Am1 I2 Se2 in P-1, no. 2 | r2SCAN+rVV10 | mean net atomic charge of Am from Bader analysis 1.63 e | mean net atomic charge of Se from Bader analysis -0.30 e | mean net atomic charge of I from Bader analysis -0.52 e
C$_{12}$H$_{17}$NO$_{4}$ in C2/c, no. 15 | r2SCAN+rVV10 | bandgap pressure coefficient α$_{P}$ -38.2 meV/GPa | calculated ∂E$_{g}$/∂(ln V) 0.57 eV | calculated volume deformation potential of the minimum direct band gap 0.48 eV | bulk modulus (K) 14.9 GPa
Hf1 Ni2 Sc1 in Fm-3m, no. 225 | DFT-r2SCAN | mean net atomic charge of Sc from Bader analysis 1.52 e | mean net atomic charge of Hf from Bader analysis 1.38 e | mean net atomic charge of Ni from Bader analysis -1.45 e
Cs1 K1 Na2 Te2 in P4mm, no. 99 | r2SCAN+rVV10 | ΔE(VB1–VB2) 0.00 eV
Ag1 Sn1 Sr1 in P-6m2, no. 187 | DFT-r2SCAN (remark: metallic, and in good metals electrons carry most of the heat) | K/G 1.58 | longitudinal sound velocity v$_{L}$ 3.60 km/s | S-wave velocity V$_{S}$ 2.11 km/s | mean sound speed 2.34 km/s | Θ$_{D}$ 230 K | κ$_{ph}$,min 0.47 W/mK
As3 Ca2 Ga1 Pd4 in P-4m2, no. 115 | DFT-r2SCAN | Ca 3d projected DOS at the Fermi level (states/eV per Ca atom) 0.34 | Pd 4d projected DOS at the Fermi level (states/eV per Pd atom) 0.41 | Ga 4s projected DOS at the Fermi level (states/eV per Ga atom) 0.12 | Ga 4p projected DOS at the Fermi level (states/eV per Ga atom) 0.41 | As 4s projected DOS at the Fermi level (states/eV per As atom) 0.053 | As 4p projected DOS at the Fermi level (states/eV per As atom) 0.58
Y5Sb2Te2 in Cmce | r2SCAN+rVV10 | ω$_{p}$ 1.72 eV | rms electron group velocity at E$_{F}$ 2.12 ×10⁵ m/s | resistivity–mean free path product (ρλ) 39.3 ×10⁻¹⁶ Ω m² | ω$_{p}$,min 1.69 eV | maximum plasma frequency 1.77 eV | ρ × λ (best axis) 37.2 ×10⁻¹⁶ Ω m²
Ni2 Pd9 Zn1 in P4/mmm, no. 123 | DFT-r2SCAN | net magnetic moment μ 0.3 μB/atom